First-principles data

amorphous Hf₂₄.₇Ti₆.₄Sc₂.₇O₆₆.₂ / r2SCAN (remark: a learned potential made the glass) / static dielectric constant 20.5
amorphous GeSbTeSe (atomic ratio Ge:Sb:Te:Se = 17:25:37:21) / r²SCAN with HSE06's shift (remark: a learned potential made the glass) / refractive index at 1550 nm 4.297
amorphous In₂₄.₆Zn₁₉.₃O₅₆.₁ / r2SCAN (remark: a learned potential made the glass) / static dielectric constant 15.2
amorphous InSbTeSe (atomic ratio In:Sb:Te:Se = 7:11:6:76) / r²SCAN+rVV10 (remark: a learned potential made the glass) / density 4.897 g/cm³ / Young's modulus 18.6 GPa / mean bond length 2.568 Å / formation energy -0.0854 eV/atom
amorphous Si₃₀Zr₆.₆O₄₃.₇N₁₉.₇ / r2SCAN (remark: a learned potential made the glass) / static dielectric constant 7.83
amorphous GeSiSe (atomic ratio Ge:Si:Se = 22:11:67) / a learned potential / density 3.594 g/cm³ / number density 30.07 atoms/nm³ / mean coordination 2.658
amorphous C:H (58 at.% C and 42 at.% H, 2.461 g/cc) / r²SCAN+rVV10 (remark: a learned potential made the glass) / Young's modulus 369 GPa / mean coordination 3.76 / mean bond length 1.498 Å / formation energy 0.248 eV/atom / pressure 31 GPa
amorphous Si50Al39Mg11 oxide / r2SCAN (remark: a learned potential made the glass) / static dielectric constant 5.99
amorphous Y₂₆.₃Lu₉Si₃.₉O₆₀.₈ / r²SCAN with HSE06's shift (remark: a learned potential made the glass) / computed Tauc gap 5.40 eV / refractive index at 633 nm 1.957
amorphous ZrFePd (atomic ratio Zr:Fe:Pd = 60:26:14) / r2SCAN (remark: a learned potential made the glass) / density 7.410 g/cm³ / mean coordination 12.3 / mean bond length 2.996 Å / formation energy -0.105 eV/atom
amorphous GeSbTeSe (atomic ratio Ge:Sb:Te:Se = 16:19:22:43) / r²SCAN+rVV10 (remark: a learned potential made the glass) / density 5.003 g/cm³ / Young's modulus 17.5 GPa / mean coordination 2.55 / mean bond length 2.585 Å / formation energy -0.125 eV/atom
amorphous Si70Mg30 oxide / r2SCAN (remark: a learned potential made the glass) / formation energy -2.903 eV/atom